DFT results

ruthenium telluride (RuTe2) in Pa-3, #205 by r²SCAN → energy of formation -0.4 eV/atom; vs experiment: formation enthalpy -179 kJ/mol (pyrite type, 298 K)
ordered U2Co2Ga0.5Al0.5 in P4/m, #83 by r²SCAN → bulk modulus 112 GPa
Co-Rh-Zn compound CoRh3Zn4 in Im-3m, #229, double counting: fixed, bands: r2scan, kelvin: 600 by r2SCAN+DMFT at 600 K with a fixed double counting → magnetic ions' share of the states at the poorer edge of the gap by DMFT, taken as 0 if there is no gap or a wide band sets it 0.00 %
magnesium gold indium selenide (MgAuInSe2) in I4/mmm, #139 by r2SCAN+rVV10 → energy of formation -0.6 eV/atom
Co-Pd compound Co2Pd in P-3m1, #164 by r²SCAN → largest atomic moment 2.03 μB, magnetisation 1.27 T, size of the spin polarisation at Fermi level 66 %, lead of parallel spins over the best other order 41 meV per magnetic atom
hafnium tungsten oxide (HfWO5) in P-1, #2 by r2SCAN+rVV10 → calculated least direct gap 1.66 eV
ReCN in P-3m1, #164 by r²SCAN → density 12.50 g/cm³, energy above competing phases 178 meV/atom
AgCuZnGeTe4 in I-4, #82, (123)-oriented surface by r2SCAN+rVV10 → surface energy 0.5 J/m2
titanium manganese antimonide (Ti5MnSb3) in P63/mcm, #193, (0001)-oriented surface by r²SCAN → work function 3.4 eV
MnGa2Si3 in Cmmm by r²SCAN → density 4.30 g/cm³, energy above competing phases 77 meV/atom, cohesive energy 3.86 eV/atom, states at Fermi level 0.22 per eV per atom
Fe2GaGe in I4/mmm by r²SCAN → volume 13 Å³/atom
MgNi2Pd9Te2 in P4mm by r²SCAN → energy of formation -0.2 eV/atom
copper cobalt fluoride (CuCoF3) in P-1, #2 by r2SCAN+U → energy of formation -1.9 eV/atom
Zn2GaMoO5 in R3m by r2SCAN+U → largest atomic moment 1.80 μB, magnetisation 0.00 T, lead of parallel spins over the best other order -31 meV per magnetic atom
ordered AlAs0.8P0.2 in C2, #5 by r2SCAN+rVV10 → energy of formation -0.6 eV/atom
yttrium nickel fluoride (YNi2F7) in P212121, #19 by r2SCAN+U → density 4.93 g/cm³, energy above competing phases 97 meV/atom
magnesium manganese nickel antimonide (MgMn3Ni4Sb4) in P-43m, #215 by r²SCAN → volume 17 Å³/atom
zirconium selenide (Zr3Se5) in P-1, #2, spin-unpolarized by r2SCAN+rVV10 → volume 24 Å³/atom
barium bismuth cobalt oxide (Ba2BiCoO5) in Ima2, #46 by r2SCAN+U → net moment 0.0 μB/atom
potassium titanium nitride (K3Ti3N5) in Cmc21, #36, start: r²SCAN by derived from DFT (r2SCAN) → band gap of the r2SCAN run from which G0W0 starts 2.13 eV
Ni3VO5 in Pca21 by r2SCAN+U → net moment 0.0 μB/atom
zinc tungsten oxide (Zn2WO5) in C2/c, #15 by r²SCAN → net moment 0.0 μB/atom
Fe2Pd3CuAl6 in P4/mmm, (001) surface by r²SCAN → work function 4.5 eV
InHfPSe6 in P1, #1 by r2SCAN+rVV10 → volume 26 Å³/atom